Relaxed structures from a DFT study of a free-standing 1.87 nm thick (110) film of TaN (Fm-3m); 12 atomic layers

They can include metastable forms, forms that only their symmetry keeps from distorting, and reference structures, such as a clean host or a free molecule. Many lattices were held, and may come from another functional.

A film (12 N and 12 Ta atoms), relaxed in PBEsol:
24
Lattice="3.111 0 0 0 4.3996 0 0 0 32.1" pbc="T T F"
N 1.59 0.039 7.633
Ta 1.561 2.181 7.814
Ta 0.047 0.152 9.068
N 3.051 2.385 9.195
Ta 1.422 2.13 10.706
N 1.62 4.33 10.711
N 3.014 2.379 12.192
Ta 0.072 0.162 12.259
Ta 1.477 2.127 13.717
N 1.601 4.319 13.814
N 3.08 2.363 15.229
Ta 0.033 0.145 15.36
Ta 1.576 2.083 16.742
N 1.541 4.267 16.878
N 0.041 2.307 18.287
Ta 3.052 0.098 18.394
Ta 1.63 2.058 19.84
N 1.47 4.241 19.92
Ta 2.986 0.083 21.407
N 0.07 2.281 21.391
N 1.503 4.222 22.916
Ta 1.611 2.055 23.035
Ta 0.013 0.025 24.295
N 0.043 2.164 24.472

A film (12 N and 12 Ta atoms), relaxed in PBEsol:
24
Lattice="3.111 0 0 0 4.3996 0 0 0 32.1" pbc="T T F"
N 1.556 0 7.53
Ta 1.556 2.2 7.684
Ta 0 0 8.988
N 0 2.2 9.049
N 1.556 0 10.648
Ta 1.556 2.2 10.562
N 0 2.2 12.043
Ta 0 0 12.25
Ta 1.556 2.2 13.592
N 1.556 0 13.845
N 0 2.2 15.131
Ta 0 0 15.42
Ta 1.556 2.2 16.68
N 1.556 0 16.969
N 0 2.2 18.255
Ta 0 0 18.508
Ta 1.556 2.2 19.85
N 1.556 0 20.057
Ta 0 0 21.538
N 0 2.2 21.452
N 1.556 0 23.051
Ta 1.556 2.2 23.112
Ta 0 0 24.416
N 0 2.2 24.57

A film (12 N and 12 Ta atoms), relaxed in r2SCAN:
24
Lattice="3.111 0 0 0 4.3996 0 0 0 32.1" pbc="T T F"
N 1.606 0.091 7.544
Ta 1.585 2.201 7.694
Ta 0.07 0.289 8.93
N 3.025 2.541 9.137
Ta 1.404 2.226 10.608
N 1.608 0.059 10.663
N 3.012 2.49 12.103
Ta 0.071 0.27 12.255
Ta 1.495 2.169 13.626
N 1.595 4.359 13.809
N 3.097 2.384 15.178
Ta 0.035 0.164 15.388
Ta 1.588 2.054 16.716
N 1.545 4.234 16.928
N 0.038 2.26 18.295
Ta 3.056 0.048 18.482
Ta 1.626 1.946 19.847
N 1.461 4.126 20.006
N 0.051 2.155 21.442
Ta 2.962 4.389 21.501
N 1.47 4.072 22.971
Ta 1.625 1.925 23.177
Ta 0.028 0.016 24.413
N 0.049 2.124 24.562

A film (12 N and 12 Ta atoms, net moment 1.5 μB), relaxed in r2SCAN:
24
Lattice="3.111 0 0 0 4.3996 0 0 0 32.1" pbc="T T F"
N 1.579 0.136 7.572
Ta 1.552 2.282 7.686
Ta 0.043 0.321 8.96
N 3.03 2.554 9.107
Ta 1.419 2.24 10.575
N 1.602 0.071 10.673
N 3.036 2.485 12.088
Ta 0.069 0.27 12.273
Ta 1.524 2.166 13.624
N 1.597 4.345 13.818
N 0.002 2.385 15.179
Ta 0.037 0.162 15.394
Ta 1.59 2.058 16.71
N 1.561 4.235 16.926
N 0.04 2.275 18.286
Ta 3.086 0.054 18.484
Ta 1.623 1.948 19.829
N 1.486 4.134 20.021
N 0.045 2.144 21.432
Ta 2.979 4.375 21.536
N 1.477 4.057 23.003
Ta 1.597 1.891 23.145
Ta 3.106 4.33 24.421
N 0.023 2.073 24.534
